formula, symmetry, method, bulk modulus [GPa]
antiperovskite Ti3TlN, -, DFT (LDA), 182
GaGeAs2, P-3m1, r2SCAN+rVV10, 46
ordered MgSe0.2S0.8, I4/mmm, DFT-r2SCAN, 76
SrSbO3, P21/c, DFT-r2SCAN, 139
NiZn2, Cmcm, DFT-r2SCAN, 146
Ir2Al3, Immm, DFT-r2SCAN, 213
BaHgS2, I4/mcm, DFT-PBEsol, 52
CdIn, P4/mmm, r2SCAN+rVV10, 50